DFT results

1. VW4Mo3 [Immm, No. 71]: r²SCAN ε′(633 nm) -1.3, imaginary part of the dielectric constant at a wavelength of 633 nm 28
2. ZrTi6Bi6 [P6/mmm, No. 191]: r²SCAN ε′(633 nm) 4.2, imaginary part of the dielectric constant at a wavelength of 633 nm 21
3. BaIrIn [P21/c, No. 14]: r²SCAN ε′(633 nm) 1.4, imaginary part of the dielectric constant at a wavelength of 633 nm 11
4. Ru4AuAl5 [P4/mmm, No. 123]: r²SCAN ε′(633 nm) 1.7, imaginary part of the dielectric constant at a wavelength of 633 nm 9.3
5. PbIr2O6 [P-31m, No. 162]: r²SCAN ε′(633 nm) 1.2, imaginary part of the dielectric constant at a wavelength of 633 nm 3.5
6. AgGaAl5 [P4/mmm, No. 123]: r²SCAN ε′(633 nm) -32, imaginary part of the dielectric constant at a wavelength of 633 nm 33
7. Ca5AgSn4 [P4/mmm]: r²SCAN ε′(633 nm) -8.2, imaginary part of the dielectric constant at a wavelength of 633 nm 9.0
8. PdPt2Ga2 [C2/m, No. 12]: r²SCAN ε′(633 nm) -7.3, imaginary part of the dielectric constant at a wavelength of 633 nm 16